Calculated properties

formula, system, theory, d_min(Mg–O) [angstrom], maximum Mg–O bond length [angstrom], distance from surface Mg to the bonded O atom of the adsorbate [angstrom]
clean (100) surface of MgO, "surface Mg atom (bonded to 5 O, and to O of the adsorbate; 0.1 Å above the adsorbate-free surface's top heavy atom) beside intact adsorbed AlMe2(OiPr), adsorbate coverage of 0.71 per nm²", r²SCAN+rVV10, 2.02, 2.28, 2.04